Computed values

According to optB88-vdW//r2SCAN+rVV10, MoO2Br2 adsorbed on a full inhibitor layer of aniline (bound by aniline → C6H6N* + ½ H2; 4.5 per nm²) on bare (100) face of TiN (1.78 nm² supercell) (remark: not checked against measurements; it binds more strongly between the inhibitors; its electronic state is in doubt) has a molecular E_ads, negative for exothermic adsorption of -0.51 eV.